Simulation summary

We ran PBEsol ΔSCF on r2SCAN+rVV10 geometries on a Cl atom (bonded to Si; one of 2 alike) of gaseous dichlorosilane (SiH2Cl2) (molecule in vacuo) and found that its Cl 2p3/2 binding energy (referenced to the vacuum level, calibrated to one measured line) is 206.45 eV and its Cl 2p3/2 XPS chemical shift referenced to the Cl atom bonded to H in the free HCl molecule is -0.94 eV. When a Cl atom (bonded to Hf; one of 2 alike) of intact adsorbed HfCl4 on Mo(110), with half a layer of O in threefold hollows (2×1) (coverage 0.89 per nm²) is calculated with RPBE ΔSCF on r2SCAN+rVV10 geometries (remark: its lab check passed, but had no case like this; at best metastable, as a reacted form is lower), the Cl 2p3/2 BE (vs. E_F, one-point calibration to experiment) is 198.65 eV. We ran RPBE ΔSCF on r2SCAN+rVV10 geometries on a Cl atom (bonded to Al and 2 Ru of the surface) of reacted MoOCl4 (split into Cl3MoO (on Al and Ru) and Cl (on Al and Ru)) on clean RuAl(110) (adsorption density 1.00 nm⁻²) (remark: its lab check passed, but had no case like this; other products may be lower) and found that its Cl 2p3/2 BE (vs. E_F, one-point calibration to experiment) is 198.75 eV. When a Cl atom (bonded to Ti of the surface) of reacted SiMe3Cl (split into C3H9Si (on O) and Cl (on Ti)) on bare anatase TiO2(101) (coverage 0.86 per nm²) is calculated with PBEsol ΔSCF on r2SCAN+rVV10 geometries (remark: its lab check passed, but had no case like this; other products may be lower), the Cl 2p3/2 XPS binding energy referred to the vacuum level of the surface before adsorption and calibrated to a single measured peak is 203.22 eV.